orthorhombic barium silver aluminum silicide BaAgAl2Si (Imm2) / PET-MAD-S 1.6 (machine-learned potential) (remark: without LO-TO splitting) / top optical phonon 313 cm-1
tetragonal intermetallic Y3LuZn2In2 (P-4m2) / DFT (r2SCAN) / longitudinal speed of sound in a polycrystal 4.071 km/s / transverse speed of sound in a polycrystal 2.285 km/s / elastic Debye temperature 261.6 K